First-principles data

| formula | space group | functional | result |
|---|---|---|---|
| Fr2Cd2O3 | C2/m, no. 12 | r²SCAN | nearest-neighbour Cd–O distance 2.14 Å; nearest-neighbour Fr–O distance 3.00 Å |
| Y3PtIn3Si2 | P-62m, no. 189 | r²SCAN | nearest-neighbour In–Si distance 2.77 Å; nearest-neighbour Pt–In distance 2.80 Å; nearest-neighbour Y–Pt distance 2.97 Å |
| CeZnPN | R-3m, no. 166 | r²SCAN | nearest-neighbour Ce–N distance 2.27 Å; nearest-neighbour Zn–P distance 2.38 Å |
| SrCuAs2 | Cmcm, no. 63 | r²SCAN | nearest-neighbour Cu–As distance 2.45 Å; nearest-neighbour Sr–As distance 3.21 Å |